{"formula": "orthorhombic TiAg", "sg": "Pmma", "case": "-2.4% biaxial strain in the (010) plane", "xc": "EAM (force field)", "remark": "without LO-TO splitting", "highest Γ-point phonon frequency [cm⁻¹]": 265}
{"formula": "orthorhombic Pb2Sb2O4BrCl", "sg": "Amm2", "xc": "hybrid DFT (HSE06)", "theoretical bandgap [eV]": 2.84}
{"formula": "rhombohedral InGaS2", "sg": "R3m", "case": "+1% uniaxial strain along [0001], other dimensions held", "xc": "rVV10", "strain energy [meV atom⁻¹]": 0.291, "uniaxial stress σ (positive in tension) [GPa]": 0.358}
{"formula": "tetragonal Pt2SSe", "sg": "P-4m2", "case": "-1% uniaxial strain along [110]", "xc": "DFT-PBEsol", "theoretical smallest direct gap [eV]": 0.242}